Q: What does r²SCAN give for a substitutional ruthenium impurity at the gallium site in wurtzite GaN (No. 186) (net spin 1 μB at charge +2 and 0 μB at charge +1) (remark: such barriers missed their lab check, and real ones can be far lower)?
A: The classical barrier to electron trapping by the defect in charge state +2, from configuration-coordinate curves is 1.83 eV, the Marcus barrier for electron capture in charge state +2 is 1.92 eV, the classical h⁺ capture barrier (CCD curve crossing, q_initial = +1) is 0.03 eV and the E_b (Marcus), hole capture, q = +1 is 0.03 eV.

Q: What does r2SCAN+rVV10 give for β-Si3N4(0001) with 6.0 OH and 6.0 NH per nm², after replacing 2.0 OH per nm² by Cl (1.50 nm² cell) (remark: the starting surface has a lower form)?
A: The average Bader charge, before surface modification, on surface Si atoms that receive 1 added Cl is 3.25 e, the Q_Bader (mean, after modification) of surface Si bonded to 1 added Cl is 3.18 e, the avg. Si-N back bond length, surface before modification, intact bonds, surface Si with 1 added Cl is 1.724 Å and the mean Si–N back-bond length after modification, intact back bonds of surface Si bonded to 1 added Cl is 1.716 Å.

Task: estimate the r2SCAN + spin-orbit coupling result for Sc3MgRu2 (No. 123) (remark: not checked against measurements).
Answer: λ 0.243, transport e-ph coupling strength in the a direction, λ_tr,a 0.235, transport electron-phonon coupling constant λ_tr along c 0.236 and ω_ln (log-averaged phonon frequency) 18.4 meV

Task: estimate the HSE06 on r2SCAN geometries result for a Ga atom (neighbours O at 1.89, 1.89 and 1.89 Å; nearest metal Ga at 3.03 Å; 2.33 Å from the defect) with the most spin in its sphere at an O vacancy holding one H (charge 0; as H on metal; the missing O was bonded to 3 Ga; nearest metals Ga at 1.6 Å, Ga at 1.9 Å, Ga at 2.3 Å, Ga at 3.4 Å and Ga at 3.6 Å) in amorphous In-Ga mixed oxide with a molar In-to-Ga ratio of 1:5 (remark: not checked against measurements; a learned potential made the glass; this method's Ga and In couplings were 30 to 70% too small in two measured radicals; the isotropic part lacks core polarization; this form is never the stable one in HSE06).
Answer: ⁶⁹Ga isotropic HFC constant 3264 MHz, ⁶⁹Ga hyperfine tensor eigenvalue closest to zero 3182 MHz, principal ⁶⁹Ga hyperfine coupling constant of intermediate magnitude 3182 MHz and ⁶⁹Ga hyperfine principal value (largest in magnitude) 3427 MHz

Q: What does r2SCAN+rVV10 give for a 5-layer stack of WSe2 in AbA CaC BcB CaC AbA stacking (sites lettered from the bottom, anions in capitals) (remark: not checked against measurements)?
A: The conduction band edge at a fraction 0.56 of the path from Γ to K with respect to the vacuum level above the slab is -3.874 eV, the layer-projected weight of the conduction band minimum (CBM) on layer 1 from the bottom is 6 %, the layer-projected weight of the conduction band minimum (CBM) on layer 2 from the bottom is 23 %, the layer-projected weight of the conduction band minimum (CBM) on layer 3 from the bottom is 42 %, the layer-projected weight of the conduction band minimum (CBM) on layer 4 from the bottom is 23 % and the layer-projected weight of the conduction band minimum (CBM) on layer 5 from the bottom is 6 %.

Task: estimate the r2SCAN on HSE06 geometries result for a carbon vacancy defect in β-SiC (3C polytype, charge +1, spin 1/2, about Cs symmetry, nucleus: Si with 3 C at 1.86 to 1.90 Å, with the most spin).
Answer: Voronoi spin population of the atom 0.165 electrons

Task: estimate the HSE06 + Boltzmann transport with a constant relaxation time result for MnP-type ZrTe (r2SCAN structure, axes b < c < a) (remark: the same calculation in r2SCAN missed its lab check on Hall coefficients for a constant mean free path).
Answer: ordinary Hall coefficient R_0 at 295 K in a weak field parallel to a (negative for electron-like carriers) -14.3 ×10⁻¹⁰ m³/C, ordinary Hall effect (OHE) coefficient in a weak b-axis magnetic field at 295 K (negative for electrons) 23.3 ×10⁻¹⁰ m³/C, low-field ordinary Hall coefficient R_H at 295 K for B ∥ c -16.2 ×10⁻¹⁰ m³/C and ordinary ⟨R_H⟩ (295 K, B → 0, orientation average) -2.42 ×10⁻¹⁰ m³/C

Q: What does transition-state theory on rev-vdW-DF2//r2SCAN+rVV10 give for the reaction aniline → NHPh* + H* (by N-H scission, with further changes of bonds) on clean C54-TiSi2(001) (1.57 nm² cell, gas at 10 Pa) (remark: this method missed its lab check on sticking probabilities; assumes that the H is carried off; includes a rearrangement of the surface; other bonds change too; the slab has a lower form)?
A: The log10 of net reaction events per site per second at 150 °C, disregarding competing reactions is 3.2, the log10 of net reaction events per site per second at 250 °C, disregarding competing reactions is 4.2, the log10 of net reaction events per site per second at 350 °C, disregarding competing reactions is 4.0 and the log10 of net reaction events per site per second at 450 °C, disregarding competing reactions is 3.5.